NiAs-type AlAs (P63/mmc), Hf substituting for Al, 1 in 18 by r2SCAN+SOC (remark: doubtful) -> density of electronic states g(E) within roughly 0.4 eV on either side of the Fermi level 0.112 states/eV per atom
Fe4Pt5 (I4/mmm) by r²SCAN -> density of electronic states g(E) within roughly 0.4 eV on either side of the Fermi level 0.786 states/eV per atom, spin polarization near E$_{F}$ -53.54 %, largest local spin magnetic moment μ$_{spin}$ 3.335 Bohr magnetons
Mn$_{2}$FeAl (F$\bar{4}$3m, no. 216), neutral Al on the Mn site (next to 4 Fe and 4 Mn), calculated in a cell of 32 atoms by GGA-PBEsol (remark: doubtful) -> density of electronic states g(E) within roughly 0.4 eV on either side of the Fermi level 1.029 states/eV per atom, spin polarization near E$_{F}$ 73.18 %
Ti8C5 (R-3m), Ge substituting for C (site 3 of 3), 1 in 10 by MS1 (remark: doubtful: the average over energy may be far from the value at the Fermi level itself, and can even change the other way) -> density of electronic states g(E) within roughly 0.4 eV on either side of the Fermi level 0.503 states/eV per atom